DFT results

the gas-phase dissociative ionization e⁻ + TaF4(NHtBu) → TaF3(NHtBu)⁺ + F + 2 e⁻ was studied in ωB97M-V//ωB97X-D3(BJ) (remark: not checked against measurements), where its thermochemical threshold at 0 K equals 12.41 eV. wurtzite AlN co-doped with Zn (8.33% of cation sites) and Zr (8.33% of cation sites) (film orientation (0001), -2% biaxial strain, Al₄₀Zn₄Zr₄N₄₈ simulation cell, one quasi-random structure) was studied in r²SCAN (remark: not checked against measurements), where its clamped static relative permittivity perpendicular to the c axis equals 8.62 and its εzz (static, z ∥ c) at constant strain equals 11.20. Lu3Pd4 [R-3] (r2SCAN structure) was studied in r²SCAN, where its Fermi velocity averaged over the Fermi surface equals 5.14 ×10⁵ m/s. The reaction O-H* + SiMe3Cl → O-SiMe2Cl* + CH4 (first ligand exchange) on amorphous SiO2 with 4.1 OH per nm² (1.45 nm² cell) was studied in r2SCAN+rVV10 (remark: this method missed its lab check on barriers; one patch of a glass that a learned potential made), where its activation energy from the adsorbed state equals 2.00 eV, its ETS relative to separated reactants equals 1.17 eV, its reverse barrier height with respect to the products in their adsorbed state equals 3.10 eV and its effective energy barrier including the desorption step (largest climb from any state to any later state) equals 2.00 eV. Within PBE0-D3(BJ)//ωB97X-D3(BJ), the gas-phase ion-pair formation e⁻ + Ir(hfac)(C2H4)2 → Ir(hfac)(C2H4)⁻ + C2H4⁺ + e⁻ (hfac: hexafluoroacetylacetonato) (remark: not checked against measurements) is found to have a thermochemical threshold at 0 K of 10.61 eV. An O atom (bonded to 1 Ga and 3 Zn at 1.85 to 2.05 Å) in non-crystalline In–Ga–Zn oxide with [In]:[Ga]:[Zn] = 1:1:4 (quenched structure 1, no defects) was studied in HSE06 on r2SCAN geometries (remark: such values missed their lab check; a learned potential made the glass), where its C_Q(¹⁷O) equals -2.49 MHz. atomic N adsorbed on bare CoSi2(111), ending in a Si-Co-Si trilayer (coverage of 0.91 nm⁻²) was studied in rev-vdW-DF2 (remark: not checked against measurements; a bond of the surface opens), where its adsorption energy, negative when adsorption is favourable equals -5.56 eV and its adsorption energy per half N₂ molecule consumed, free N₂ as reference equals -0.40 eV. Within r2SCAN+rVV10, a lone bismuth (Bi) atom on free-standing monolayer hexagonal BN with a single B vacancy whose 3 surrounding atoms are O-substituted (remark: this method missed its lab check) is found to have an E_ads at the most favorable site, referenced to the isolated atom, positive for binding of 0.21 eV, a transition-state energy for penetration relative to the free atom of 5.95 eV, an energy relative to bulk Bi at its deepest site of 2.34 eV, a transition-state energy for passing through the sheet, relative to bulk Bi of 8.49 eV, a ΔE at the most stable site, relative to an adatom on the defect-free sheet of -0.03 eV and a relative energy of the pass-through transition state (zero: adatom on pristine sheet) of 6.12 eV. the reaction Ru(OH)* + H* → Ru* + H2O* on Ru(10-15) was studied in rev-vdW-DF2 (remark: this method puts whole depositions too far uphill), where its reaction energy with each species adsorbed separately equals 0.75 eV. Within r2SCAN+rVV10, bis(ethylcyclopentadienyl)ruthenium adsorbed on a full inhibitor layer of bis(dimethylamino)dimethylsilane (bound by SiMe2(NMe2)2 + H* → SiC4H12N* + C2H7N; 2.0 per nm²), less one molecule per cell, on β-Si₃N₄(0001) surface terminated with 6.0 OH nm⁻² and 6.0 NH nm⁻² (1.50 nm² surface unit cell) (remark: not checked against measurements; the slab has a lower form) is found to have a molecular E_ads, negative for exothermic adsorption of -1.15 eV. The B_Si-Fᵢ associate in diamond cubic Si (charge 0, C1 but nearly Cs symmetry, local vibrational mode: the 3rd highest of 4) was studied in r²SCAN, where its ¹¹B→¹⁰B isotope shift of the harmonic frequency for the defect's B atom equals 23.4 1/cm. Within HSE, La on Hf's site in a stack of orthorhombic Hf0.5Zr0.5O2 between TiN(111) electrodes (7.7 Å from the electrode's outer plane at interface 2, in the orthorhombic Hf0.5Zr0.5O2, at a site bonded to 7 O, 6.3×10¹³ per cm²) (remark: one site in one model; run without spin; a hybrid's energy for a metal is a doubtful reference; not checked against measurements) is found to have a defect formation energy with EF fixed at the electrode's Fermi level and bulk dhcp La and hcp Hf as reservoirs of -0.10 eV. Within r²SCAN, an O atom (bonded to 1 In, 2 Ga and 1 Zn; 3.07 Å from the defect) at an O vacancy holding one H (charge +1; as H on metal; the missing O was bonded to 3 In and 1 Zn; nearest metals In at 2.1 Å, In at 2.1 Å, In at 2.5 Å, Zn at 2.7 Å and Ga at 3.1 Å) in amorphous InGaZnO4 (cooled at 3 K/ps) (remark: not checked against measurements; a learned potential made the glass; without the cell's charged background, about 0.2 eV higher per unit of positive charge; with the core hole its sign may differ) is found to have an initial-state oxygen 1s core-electron binding energy minus its mean value in the film without defects of -0.13 eV and an initial-state O 1s core-level binding energy shift relative to the same atom in the defect-free structure of 0.12 eV. The nearest metal to an H on metal at an O vacancy holding one H (charge +1) in amorphous indium-zinc oxide (1:5 In:Zn) was studied in LAK ΔSCF on r2SCAN geometries (remark: not checked against measurements; a learned potential made the glass; some sites include a lasting rearrangement of the glass), where its dispersion (1 s.d.) of zinc 2p core-level shifts among the 5 such sites occupied by zinc equals 0.19 eV. Within r²SCAN, oxygen vacancy near the a-SiO₂/a-InGaZnO₄ interface (model 2) (5.3 Å into the amorphous SiO2 from interface 2, total charge +1, reaction: among the atoms of Si-H-Si, a step that breaks O-Si and Si-H and forms Si-Si and O-H) (remark: one path at one site in one model; a more direct path may be much lower; an end point may not be fully relaxed; may include a change elsewhere in the stack; more than one step, with one saddle converged; the products have a lower arrangement; not checked against measurements) is found to have an Ea,rev of 1.34 eV. The Si-O pair (Si on Cu's site and interstitial O) in Cu [Fm-3m] (108-site supercell) was studied in r²SCAN (remark: not checked against measurements), where its binding energy Eb in the most energetically favorable arrangement identified (positive values indicate attraction) equals 0.644 eV.